Computed values

At the HSE06 level, a Nb<sub>8</sub>Rh(110) slab (I4/mmm) (slab thickness = 6.8 Å) (remark: doubtful: it includes the strain energy of another functional's geometry) shows a surface energy σ of 2.71 J/m2.
At the mTASK level, Fe substituting for Ni in wolframite-type NiMoO4 (P2/c) (1 in 4) (remark: not the ground state) shows a total magnetic moment per cell of 10 Bohr magnetons and a highest spin magnetic moment among all atomic sites of 4.091 Bohr magnetons.
At the PET-OMat-S (machine-learned potential) level, Mg2Y2Rh4SnSi3 (Cm) shows a Voigt–Reuss–Hill shear modulus of 53.41 GPa, an aggregate Young's modulus Y (VRH) of 137.0 GPa, a maximum phonon frequency at Γ (simulation cell) of 358.8 cm^-1, an excess enthalpy over a mechanical mixture of P-3m1 MgYRh<sub>2</sub>Sn<sub>2</sub> and P-3m1 MgYRh<sub>2</sub>Si<sub>2</sub> of 4.676 meV per atom, a VRH Poisson's ratio of 0.283 and a longitudinal wave velocity of the polycrystalline aggregate of 5.195 km s⁻¹.
According to r²SCAN, an Y<sub>2</sub>PdAs<sub>2</sub>(10-10) slab (P6<sub>3</sub>mc) (slab thickness = 3.7 Å) has a work function Φ of 3.90 eV.